Computed values

BiTeO₃I (space group No. 14), neutral Te-on-I antisite defect, cell size N_atoms = 24 by DD-r2SCANH => computed HOMO-LUMO energy gap ΔE_HL 1.984 eV, M_tot per cell 1 μB, maximum local spin moment 0.614 μB
LaGa2 (space group Cmmm), under -2.4% of biaxial strain in the (11-20) plane by optB88-vdW => DOS near E_F (about ±0.4 eV) 0.601 states/eV per atom